Crystal  System  Theory  Remark  Result
O vacancy with added N near the interface of orthorhombic Hf0.5Zr0.5O2(100) on amorphous Al2O3  0.0 Å into the a-Al2O3 from interface 1  HISS  one site in one model; the same calculation in HSE06 missed its lab check  transition level above valence band of orthorhombic Hf0.5Zr0.5O2 (+2/+1) 2.52 eV; transition level above valence band of orthorhombic Hf0.5Zr0.5O2 (+1/0) 2.89 eV; transition level above valence band of orthorhombic Hf0.5Zr0.5O2 (0/-1) 3.18 eV
an O vacancy with 2 N in place of 2 O beside it near the interface of orthorhombic Hf0.5Zr0.5O2(100) on amorphous SiO2  0.3 Å into the orthorhombic Hf0.5Zr0.5O2 from interface 1  r2SCAN  one site in one model; a metastable level in HSE06; the same calculation in HSE06 missed its lab check  transition level above valence band of orthorhombic Hf0.5Zr0.5O2 (-1/-2) 2.94 eV